DFT results

Compound, Space group, System, Functional, Remark, Result
wurtzite aluminum nitride, P6₃mc, "Ca_Al–Sc_Al pair, charge +1, spin 1, about Cs symmetry, nucleus: N with 4 Al at 1.86 to 1.91 Å, 2.79 Å from the atom with the most spin, mean of 2 alike", r2SCAN on HSE06 geometries, in a test radical the isotropic part was over 25% off the all-electron value, ¹⁴N Fermi contact hyperfine constant 2.71 MHz; dipolar hyperfine coupling T of ¹⁴N (A∥ = A_iso + 2T) 1.95 MHz
wurtzite GaN, P63mc, "Sc on Ga's site next to a vacancy of Ga, charge -2, spin 1/2, about C1 symmetry, nucleus: N with 3 Ga at 1.92 to 1.93 Å, with the most spin", DD-PBE0 on HSE06 geometries, -, ¹⁴N Fermi contact hyperfine constant 34.8 MHz; dipolar hyperfine coupling T of ¹⁴N (A∥ = A_iso + 2T) 37.8 MHz; ¹⁴N nuclear quadrupole coupling constant 3.93 MHz; spin density integrated over the atom's Voronoi cell 0.824 electrons
boron nitride (BN), F-43m, "Si_B–Si_B pair, charge +1, spin 1/2, about C2v symmetry, nucleus: N with 3 B at 1.57 Å and 1 Si at 1.73 Å, 1.73 Å from the atom with the most spin, mean of 2 alike", DD-PBE0 on HSE06 geometries, -, ¹⁴N Fermi contact hyperfine constant 12.2 MHz; dipolar hyperfine coupling T of ¹⁴N (A∥ = A_iso + 2T) 0.38 MHz; ¹⁴N nuclear quadrupole coupling constant -0.74 MHz; spin density integrated over the atom's Voronoi cell 0.007 electrons